Ge2C3 [R3m], biaxial ε_∥ = -3%, (0001) plane by GFN1-xTB (tight binding) -> energy difference ΔE with respect to the unstrained lattice 29.39 meV atom⁻¹, average in-plane normal stress (+ tensile, − compressive) -14.56 GPa
Hf3ZrO8 [Pmm2], +1.6% biaxial strain in the (001) plane by GGA-PBE -> energy difference ΔE with respect to the unstrained lattice 9.432 meV atom⁻¹, average in-plane normal stress (+ tensile, − compressive) 8.495 GPa
MoS2, isolated sheet, -1.5% uniaxial strain along the shortest lattice vector by r²SCAN -> energy difference ΔE with respect to the unstrained lattice 2.997 meV atom⁻¹, uniaxial stress (tension positive) -2.101 N/m
ordered MoS0.5Se1.5, isolated sheet, biaxial strain ε_∥ = +1.5% by Stillinger-Weber (force field) -> energy difference ΔE with respect to the unstrained lattice 5.479 meV atom⁻¹, mean normal membrane stress (tension positive) 1.832 N/m
cubic BaMoO3, biaxial ε_∥ = +2%, (110) plane by vdW-DF-C09 -> energy difference ΔE with respect to the unstrained lattice 10.75 meV atom⁻¹, average in-plane normal stress (+ tensile, − compressive) 6.463 GPa
Na2TaNbO6 [R-3], -1% uniaxial strain parallel to [0001] by PET-MAD-S 1.6 (machine-learned potential) -> energy difference ΔE with respect to the unstrained lattice 0.763 meV atom⁻¹, uniaxial stress (+ tensile, − compressive) -2.038 GPa
NaSn2As2 [R-3m], biaxial ε_∥ = +0.75%, (0001) plane by PET-OMAD-S (machine-learned potential) -> energy difference ΔE with respect to the unstrained lattice 0.905 meV atom⁻¹, average in-plane normal stress (+ tensile, − compressive) 0.733 GPa
SnPbSeTe [R3m], -2.4% uniaxial strain parallel to [0001] by DFT-LDA -> energy difference ΔE with respect to the unstrained lattice 2.435 meV atom⁻¹, uniaxial stress (+ tensile, − compressive) -1.143 GPa
corundum-type Mg4Ta2O9 [P-3c1], +3% biaxial (11-20) strain at constant perpendicular cell length by r²SCAN (remark: doubtful) -> energy difference ΔE with respect to the unstrained lattice 20.68 meV atom⁻¹
Zr2V3W4Mo [Cmm2], +3% uniaxial strain parallel to [010] by MACE-MPA-0 (machine-learned potential) -> energy difference ΔE with respect to the unstrained lattice 10.22 meV atom⁻¹, uniaxial stress (+ tensile, − compressive) 6.813 GPa
In4Ga3P2As5 [R3m], biaxial ε_∥ = -1.2%, (0001) plane by MACE-MPA-0 (machine-learned potential) -> energy difference ΔE with respect to the unstrained lattice 2.737 meV atom⁻¹, average in-plane normal stress (+ tensile, − compressive) -1.405 GPa
ordered Sn0.5Ge0.5Se, isolated sheet, biaxial strain ε_∥ = +2% by PET-OMAD-S (machine-learned potential) -> energy difference ΔE with respect to the unstrained lattice 5.962 meV atom⁻¹, mean normal membrane stress (tension positive) 1.038 N/m
LiCuIn2Se4 [I-4], -3.6% biaxial (001) strain at constant perpendicular cell length by GGA-PBE -> energy difference ΔE with respect to the unstrained lattice 20.02 meV atom⁻¹, average in-plane normal stress (+ tensile, − compressive) -3.699 GPa
tetragonal LaC2 [I4/mmm], +1.6% uniaxial strain along [001], other dimensions held by MACE-MPA-0 (machine-learned potential) -> energy difference ΔE with respect to the unstrained lattice 4.608 meV atom⁻¹, uniaxial stress (+ tensile, − compressive) 5.232 GPa
ordered WS1.5Se0.5, isolated sheet, biaxial strain ε_∥ = +2% by Stillinger-Weber (force field) -> energy difference ΔE with respect to the unstrained lattice 10.69 meV atom⁻¹, mean normal membrane stress (tension positive) 2.818 N/m
beta-InSe, biaxial ε_∥ = +0.8%, (0001) plane by DFT-LDA -> energy difference ΔE with respect to the unstrained lattice 0.936 meV atom⁻¹, average in-plane normal stress (+ tensile, − compressive) 0.651 GPa